| Compound | Symmetry | Case | Functional | Remark | Result |
|---|---|---|---|---|---|
| amorphous In-Ga-Zn oxide (In:Ga:Zn = 1:3:6) | - | Zn atom (bonded to 4 O; 3.60 Å from the defect) at an O vacancy (charge 0; the missing O was bonded to 2 Ga and 1 Zn; nearest metals Ga at 1.0 Å, Ga at 2.0 Å, Zn at 2.4 Å, Zn at 3.1 Å and Zn at 3.6 Å) | r2SCAN | not checked against measurements; a learned potential made the glass; with the core hole its sign may differ | Zn 1s XPS binding energy shift (initial-state approximation) referenced to the mean of all Zn sites in the defect-free film -0.32 eV; change in the atom's initial-state Zn 1s binding energy on introducing the defect -0.33 eV |
| reaction Ir(C2H4)2(acac)* → Ir(CH3C(O)CC(CH3)O)(C2H4)2* + H* on Ir(111) precovered with 7.4 O per nm² | - | 1.61 nm² cell, acac: acetylacetonate | optB88-vdW//rev-vdW-DF2 | the same calculation in rev-vdW-DF2 missed its lab check on clean surfaces' barriers; it binds differently on the clean surface | transition-state energy relative to that on the clean surface, both referenced to the gas phase 1.50 eV |
| CoCl<sub>2</sub>* → CoCl* + Cl* on Co-precovered Al/Co-terminated CoAl(110) (17.6 Co/nm²) | - | surface cell area 0.91 nm² | RPBE//rev-vdW-DF2 | may include the slab's own magnetism; an adsorbed state may be short-lived; the barrier may be too high, as the path starts above the reactants' lowest state | E<sub>a</sub>,rev (from separately adsorbed products) 0.59 eV |
| amorphous In-Zn-O with In:Zn = 2:1 | - | In atom (bonded to 4 O at 2.05 to 2.08 Å), quenched structure 7, no defects | LAK on r2SCAN geometries | such values missed their lab check, which had only other elements; a learned potential made the glass | QCC C_Q for In-115 170 MHz |
| amorphous In-Ga-Zn oxide (In:Ga:Zn = 1:3:2) | - | Ga atom (bonded to 4 O; 2.53 Å from the defect) at interstitial H (charge +1; as a hydroxyl; nearest metals Ga at 2.4 Å, Ga at 2.5 Å, Ga at 2.5 Å, Zn at 2.6 Å and In at 3.1 Å) | r2SCAN | such values missed their lab check; a learned potential made the glass; the sign means little, as η is near 1 | ⁷¹Ga quadrupole coupling constant (C_Q) -20.4 MHz; quadrupolar asymmetry parameter η<sub>Q</sub> 0.92 |
| B/W(100) penetration TS | - | B at 1.2 at./nm², between its strongest binding sites on the surface and within 2.15 Å below it | rev-vdW-DF2 | the saddle leads to a state with a displaced host atom | largest shift in a host atom's position 1.24 angstrom; energy penalty for host lattice deformation 1.79 eV |
| amorphous oxide with a metal composition of In:Ga:Zn = 10:1:1 | - | O atom (of a hydroxyl; neighbours In at 2.13 Å (which has 5 O), In at 2.16 Å (6 O); H at 0.986 Å; 0.99 Å from the defect) at interstitial H (charge -1; as a hydroxyl; nearest metals In at 2.4 Å, In at 2.5 Å, In at 2.7 Å, In at 2.9 Å and Ga at 3.2 Å) | r2SCAN | not checked against measurements; a learned potential made the glass; it may ionize in a larger cell; metals trap two of the electrons, and in HSE06 such forms are almost never as stable as charge +1; includes a lasting rearrangement of the glass; without the cell's charged background, about 0.2 eV higher per unit of positive charge; with the core hole its sign may differ | O 1s XPS binding energy shift (initial-state approximation) referenced to the mean of all O sites in the defect-free film 0.31 eV; change in the atom's initial-state O 1s binding energy on introducing the defect 0.32 eV |
| the reactant complex of the gas-phase abstraction Mo((CH3)3CN)2(N(CH3)2)2 + OH → Mo((CH3)3CN)2(CH3NCH2)(N(CH3)2) + H2O | - | doublet | PBE0-D3(BJ)//ωB97X-D3(BJ) | not checked against measurements | ΔH(298 K) relative to separated reactants -149.7 kJ mol⁻¹ |
| interstitial O near the HfO<sub>2</sub>/Ge(001) interface | - | 1.1 Å into the Ge from interface 1, the upper (001) face of Ge against HfO2, bonded to 2 Ge at charge +2, bonded to 1 Ge + 1 Hf at charge -2 | TASK | one site in one model; includes a wider rearrangement of the stack; not converged with the cell's size; the same calculation in HSE06 missed its lab check | effective Hubbard correlation energy U of the defect at charge +1 -1.28 eV |
| a 2-atom Sb cluster on bare GaAs(110) | - | unreacted with the surface | r2SCAN+rVV10 | this method missed its lab check | E<sub>upright</sub>/heaped − E<sub>flat</sub> 1.06 eV |
| reaction Pt(CH3)2(cod)(g) + (CH3)3CNH2(g) → Pt(s) + CH3C(CH2)NH2(g) + 11/2 C2H4(g) | - | cod: 1,5-cyclooctadiene | r2SCAN+rVV10//rev-vdW-DF2 | this method missed its lab check, putting depositions too far uphill | electronic energy of reaction 4.07 eV; thermodynamic driving force as ΔG of reaction at 200 °C, each gas at 1 bar -0.05 eV; thermodynamic driving force as ΔG of reaction at 300 °C, each gas at 1 bar -0.83 eV; thermodynamic driving force as ΔG of reaction at 400 °C, each gas at 1 bar -1.60 eV |
| excess Ag atom in non-crystalline La<sub>2</sub>Si<sub>2</sub>O<sub>7</sub> | - | Fermi level in the centre of the gap | HSE06 on r2SCAN geometries | not checked against measurements; a learned potential made the glass | energetically favored charge state 1 e |
| ordered Hf<sub>0.5</sub>Zr<sub>0.5</sub>O<sub>2</sub> | No. 7 | C<sub>O</sub>–Al<sub>Zr</sub> center, polar orthorhombic phase, Hf and Zr in alternate (001) planes, charge 0, spin 1/2, on the O site with 1 Hf and 2 Zr at a mean 2.11 Å, about C1 symmetry, nucleus: Zr with 7 O at 2.11 to 2.29 Å, 3.09 Å from the atom with the most spin | r2SCAN on HSE06 geometries | the isotropic part is numerically unsure by about 3 MHz; the isotropic part lacks core polarization; in a test radical the isotropic part was over 25% off the all-electron value | a<sub>iso</sub>(⁹¹Zr) -10.4 MHz |
| wurtzite gallium mononitride | - | Be<sub>i</sub>–Be<sub>Ga</sub> center, charge +1, Cs symmetry, local vibrational mode: the 3rd highest of 10 | HSE06 at r2SCAN's lattice | may lie within the host's longitudinal optical band | ω<sub>harm</sub> 766 cm⁻¹ |
| beta-gallium sesquioxide | - | Vac<sub>O</sub>–N<sub>O</sub> center, 3-fold Ga-coordinated O site (mean distance 1.91 Å) and 4-fold Ga-coordinated O site (mean distance 2.01 Å), total magnetic moment 1 μB for q = 0 and 0 μB for q = -1, metastable configuration for q = -1 | HISS + one-dimensional multiphonon theory with HSE06 coupling | one charge is never the lowest (negative U); near or past the s-wave limit, so it only shows fast capture; such values missed their lab check badly, and real capture can be far faster | electron capture cross-section σ<sub>n</sub> at 300 K via direct multiphonon emission, defect charge q = 0 before capture 3e-13 cm² |
| Ru(0001), with a quarter layer of O in hcp hollows (2×2) | - | band of the skeletal bend at N bonded to two C and two Ru (mixed with the motion of the slab's own bonds; the 3rd highest in wavenumber of 3 such; one mode per cell) at the reacting site after the step Ti(NMe2)4 → Ti(NMe2)3* + NMe2*, 1.0 nm² cell | rev-vdW-DF2 | such values missed their lab check in r2SCAN+rVV10; the product may have lower forms | harmonic vibrational wavenumber ν̃ 306 cm⁻¹ |
| amorphous In-Ga-Zn oxide (In:Ga:Zn = 3:2:1) | - | O atom (bonded to 2 In and 2 Ga; 2.54 Å from the defect) at an O vacancy (charge 0; the missing O was bonded to 3 In and 1 Ga; nearest metals In at 1.9 Å, In at 2.1 Å, In at 2.4 Å, Ga at 2.4 Å and Ga at 3.7 Å) | r2SCAN | not checked against measurements; a learned potential made the glass; it may ionize in a larger cell; with the core hole its sign may differ | O 1s XPS binding energy shift (initial-state approximation) referenced to the mean of all O sites in the defect-free film 0.63 eV; change in the atom's initial-state O 1s binding energy on introducing the defect 0.30 eV |
| (0001)-oriented wurtzite Ga<sub>0.67</sub>Sc<sub>0.33</sub>N between shorted (111)-oriented rhodium electrodes | - | MFM stack with abrupt interfaces, single-domain FE of 8 cation layers, lower-fraction cation in ordered zigzag chains, FCC rhodium strained to the FE lattice | PBEsol with a finer k-mesh on r2SCAN+rVV10 geometries | the same calculation in HSE06 missed its lab check | electron barrier height for polarization directed away from the interface 1.61 eV; Schottky barrier for electrons Φ<sub>Bn</sub> (P toward the contact) 1.89 eV; Φ<sub>p</sub> (P pointing away from the interface) 1.45 eV; φ<sub>Bp</sub> at the interface where P points from the film into the electrode 1.16 eV |
| hydroxylated α-Al<sub>2</sub>O<sub>3</sub> (0001) facet with bridge-bonded OH at a surface concentration of 15.3/nm² | - | Si atom (in Cl2Si; bonded to 2 Cl, and to 3 O of the surface) of the adsorbed product of the step O-H* + O-SiCl3* → (O)2SiCl2* + HCl (earlier: SiCl4 binds at O-H and loses Cl as HCl), 0.73 nm⁻² coverage | PBEsol ΔSCF on r2SCAN+rVV10 geometries | its lab check passed, but had no case like this; the product may have lower forms | Si 2p3/2 core-level binding energy (CLBE, from the surface's pre-adsorption vacuum level, aligned to one measured peak) 106.73 eV |
| interstitial O<sub>2</sub> in amorphous InGaZnO_x (In:Ga:Zn = 3:1:1) | - | at a void-edge site hosting molecular O<sub>2</sub> (S = 1) at q = 0, neither O coordinated to a metal | r2SCAN | a learned potential made the glass; not checked against measurements, and a related check on crystals missed; one site in one model; includes a lasting rearrangement of the glass | (0/2−) thermodynamic transition level below the conduction band edge 0.34 eV; (−/2−) thermodynamic transition level below the conduction band edge 0.39 eV |
| dissociation of adsorbed CoCl<sub>2</sub> into CoCl* and Cl* on the Co/Si-terminated (100) surface of CoSi at a Cl precoverage of 8.5 nm⁻² | - | surface cell area 1.17 nm² | harmonic transition-state theory on rev-vdW-DF2 | this method missed its lab check on clean surfaces' barriers; the barrier may be too high, as the path starts above the reactants' lowest state; the surface itself rearranges; the layer rearranges into a higher form than its reference, and a lower one may exist; any barrier to entering the layer is left out; only an estimate, as no saddle converged | log10 γ (reaction probability per gas-phase collision with the surface, no blocking by the layer, 300 °C) -7.0 |
| bond scission in RuH<sub>2</sub>(PF<sub>3</sub>)<sub>4</sub>* yielding RuH(PF<sub>3</sub>)<sub>4</sub>* + H* on Al-terminated RuAl(100) after adsorption of an additional 14.9 Al atoms nm⁻² | - | surface cell area 1.61 nm² | RPBE//rev-vdW-DF2 | the layer is metastable; the reactant is unbound in this method, so this means little | activation energy (E<sub>a</sub>) relative to the adsorbed reactant state 0.24 eV |
| MgZn3Se4 | P-43m | Pd on Zn's site, an ordered alloy | HSE06 | - | ZPL (h⁺ capture at q = -1) 1.40 eV; reorganization energy for hole capture by the q = -1 defect 0.25 eV; average phonon energy ⟨ħω⟩ for hole trapping at a defect of charge -1 26 meV; lower-bound Huang-Rhys factor for capture of a hole by the defect with charge -1 9.5; classical activation energy for non-radiative capture of a hole by the defect with charge -1 1.32 eV; emission maximum assuming radiative hole capture by a center of charge -1 1.15 eV |
| wurtzite AlN co-doped with Zn (8.33% of cation sites) and Zr (8.33% of cation sites) | - | (0001) film, +3% biaxial strain, Al<sub>40</sub>Zn<sub>4</sub>Zr<sub>4</sub>N<sub>48</sub> SQS cell, homogeneous polarization switching via the h-BN-like structure | r2SCAN | not checked against measurements | ferroelectric switching barrier 180.4 meV per formula unit; reaction energy of polarization switching, E<sub>final</sub> − E<sub>initial</sub>, without dopant rearrangement -2.0 meV per formula unit; P<sub>sp</sub> (half the switching charge along c) 110.0 μC cm⁻² |